compound & symmetry & case & theory & energy relative to the unstrained cell [meV/atom] & mean in-plane stress, positive in tension [GPa] \\
\hline
Fe$_2$PtNi & Cmmm, orthorhombic & (010) in-plane biaxial strain of -1.5% & EAM (force field) & 1.926 & -1.889 \\